Formula & Space group & Functional & Remark & Result \\
\hline
orthorhombic chromium monoboride & - & r²SCAN & - & highest phonon frequency 849 cm-1; mean phonon frequency 464 cm-1; Debye temperature of the mean phonon frequency 891 K; widest phonon gap 140 cm-1; zero point energy 86.4 meV/atom; isochoric specific heat at 298 K 0.529 J/(g K) \\
Ca5SrTe6 & C2/m & r2SCAN+rVV10 & - & highest phonon frequency 224 cm-1; highest longitudinal phonon frequency at gamma 224 cm-1; mean phonon frequency 121 cm-1; Debye temperature of the mean phonon frequency 232 K; widest phonon gap 10 cm-1; zero point energy 22.5 meV/atom \\
Sr4AlRuO8 & Cmmm & r²SCAN & - & highest phonon frequency 795 cm-1; mean phonon frequency 318 cm-1; Debye temperature of the mean phonon frequency 610 K; widest phonon gap 0 cm-1; zero point energy 59.2 meV/atom; isochoric specific heat at 298 K 0.463 J/(g K) \\
Ga6NTa10 & P-31m & r²SCAN & - & highest phonon frequency 487 cm-1; mean phonon frequency 182 cm-1; Debye temperature of the mean phonon frequency 350 K; widest phonon gap 177 cm-1; zero point energy 33.9 meV/atom; isochoric specific heat at 298 K 0.175 J/(g K) \\
FH6NaO6Te & R3 & r2SCAN+rVV10 & - & highest phonon frequency 3369 cm-1; highest longitudinal phonon frequency at gamma 3366 cm-1; mean phonon frequency 875 cm-1; Debye temperature of the mean phonon frequency 1679 K; widest phonon gap 1344 cm-1; zero point energy 162.8 meV/atom \\
scheelite-type AgTcO4 & I41/a & r²SCAN & - & highest phonon frequency 921 cm-1; highest longitudinal phonon frequency at gamma 918 cm-1; mean phonon frequency 344 cm-1; Debye temperature of the mean phonon frequency 659 K; widest phonon gap 442 cm-1; zero point energy 63.9 meV/atom \\
Ag3CrF7 & Cm & r2SCAN+U & may be too low, without LO-TO splitting & highest phonon frequency 533 cm-1 \\
LiNaS & P4/nmm & r²SCAN & - & highest phonon frequency 483 cm-1; highest longitudinal phonon frequency at gamma 482 cm-1; mean phonon frequency 240 cm-1; Debye temperature of the mean phonon frequency 461 K; widest phonon gap 9 cm-1; zero point energy 44.6 meV/atom \\
FeRuTe4 & P2/m & r²SCAN & - & highest phonon frequency 293 cm-1; highest longitudinal phonon frequency at gamma 293 cm-1; mean phonon frequency 169 cm-1; Debye temperature of the mean phonon frequency 325 K; widest phonon gap 0 cm-1; zero point energy 31.5 meV/atom \\
GaMoO6W & Pc & r2SCAN+U & - & highest phonon frequency 821 cm-1; mean phonon frequency 384 cm-1; Debye temperature of the mean phonon frequency 737 K; widest phonon gap 22 cm-1; zero point energy 71.4 meV/atom; isochoric specific heat at 298 K 0.373 J/(g K) \\
Sc2O2Se & P63/mmc & r²SCAN & - & highest phonon frequency 629 cm-1; mean phonon frequency 305 cm-1; Debye temperature of the mean phonon frequency 585 K; widest phonon gap 0 cm-1; zero point energy 56.7 meV/atom; isochoric specific heat at 298 K 0.510 J/(g K) \\
Ag2KPS4 & I-42m & r²SCAN & - & highest phonon frequency 546 cm-1; highest longitudinal phonon frequency at gamma 546 cm-1; mean phonon frequency 197 cm-1; Debye temperature of the mean phonon frequency 379 K; widest phonon gap 113 cm-1; zero point energy 36.7 meV/atom \\